r2SCAN run on CsTcF8 (space group P4/nmm) finished: DOS effective mass md* of the conduction band = 20 m_e, 300 K effective density of conduction-band states NC = 2.2e+21 cm⁻³, energy separation between the two lowest conduction bands = 0.00 eV, hole DOS effective mass = 38 m_e, effective density of states in the valence band at 300 K = 5.9e+21 cm⁻³, energy separation between the two highest valence bands = 0.00 eV
r2SCAN+rVV10 run on RbAg₃GeS₄ (space group P2₁/m) finished: DOS effective mass md* of the conduction band = 0.31 m_e, 300 K effective density of conduction-band states NC = 4.3e+18 cm⁻³, energy separation between the two lowest conduction bands = 0.58 eV, mh = 1.1 m_e, hole DOS effective mass = 3.7 m_e, effective density of states in the valence band at 300 K = 1.8e+20 cm⁻³
r2SCAN+U run on ZnNi₉O₁₀ (space group P1̄) finished: DOS effective mass md* of the conduction band = 0.25 m_e, 300 K effective density of conduction-band states NC = 3.2e+18 cm⁻³, energy separation to the next conduction band of the same spin = 0.50 eV, opposite-spin CB edge relative to the overall CB minimum = 0.05 eV, mh = 2.0 m_e, hole DOS effective mass = 3.2 m_e
r2SCAN+rVV10 run on C₁₃H₁₅BrF₄N₂ (space group Cc) finished: DOS effective mass md* of the conduction band = 8.3 m_e, 300 K effective density of conduction-band states NC = 6e+20 cm⁻³, energy separation between the two lowest conduction bands = 0.00 eV, mh = 21 m_e, hole DOS effective mass = 14 m_e, effective density of states in the valence band at 300 K = 1.3e+21 cm⁻³